Computed values

palladium selenide Pd6Se (Pnma, No. 62), (0 1 0)-oriented surface / r²SCAN / surface formation energy: 0.97 J/m^2
Cu3Si2Bi3 (Pm, No. 6) / r2SCAN+rVV10 / net magnetization: 0.00 μ_B/atom